Computed values

crystal & system & functional & result \\
\hline
W-doped antipolar o-HfO2 (Pbca) with 12.5% W and 6.25% compensating vacancies, both as fractions of the cation sites & fully relaxed, single Hf26W4O64 SQS & r²SCAN+rVV10 & effective coordination number of W 5.7; mean bond length of W 1.950 Å; effective coordination number of Hf 6.7; mean bond length of Hf 2.126 Å; effective coordination number of O 3.1; mean bond length of O 2.089 Å \\
Hf0.5Zr0.5O2:(Ca,W) in the polar Pca2₁ phase, on 6.25% and 6.25% of cation sites respectively & fully relaxed, single Hf14Zr14Ca2W2O64 SQS & r²SCAN+rVV10 & effective coordination number of W 6.3; mean bond length of W 1.970 Å; effective coordination number of O 3.3; mean bond length of O 2.121 Å \\
Hf0.5Zr0.5O2:(Mg,W) in the polar Pca2₁ phase, on 3.12% and 3.12% of cation sites respectively & fully relaxed, single Hf15Zr15MgWO64 SQS & r²SCAN+rVV10 & effective coordination number of W 6.3; mean bond length of W 1.971 Å; effective coordination number of O 3.4; mean bond length of O 2.126 Å \\
Hf0.5Zr0.5O2 with the monoclinic P21/c structure and dual cation substitution by Al (6.25%) and W (3.12%) & fully relaxed, single Zr15Hf14Al2WO64 SQS & r²SCAN+rVV10 & effective coordination number of W 6.0; mean bond length of W 1.950 Å; effective coordination number of O 3.3; mean bond length of O 2.108 Å \\